Crystal	Space group	Theory	Result
rhombohedral CuAlP₂Se₆	R3, #146	DFT-HSE06	clamped-ion dielectric permittivity ε(∞) 7.24; index of refraction (n) 2.69; birefringence 0.701; R (below Eg) 0.210; high-frequency polarizability α∞ 37.1 Å³ per formula unit
orthorhombic KV(HPO₃)₂	Cmc2₁, #36	r2SCAN+U and HSE06	clamped-ion dielectric permittivity ε(∞) 2.73; ε0 − ε∞ 4.01; index of refraction (n) 1.65; birefringence 0.142; R (below Eg) 0.061; high-frequency polarizability α∞ 13.2 Å³ per formula unit
cubic thulium stannate	Fd-3m, #227	DFT-HSE06	clamped-ion dielectric permittivity ε(∞) 3.82; index of refraction (n) 1.95; birefringence 0.000; R (below Eg) 0.104; high-frequency polarizability α∞ 15.8 Å³ per formula unit
monoclinic Sr₃CoRhO₆	C2/c, #15	DFT-HSE06	clamped-ion dielectric permittivity ε(∞) 4.75; index of refraction (n) 2.18; birefringence 0.394; R (below Eg) 0.138; high-frequency polarizability α∞ 19.5 Å³ per formula unit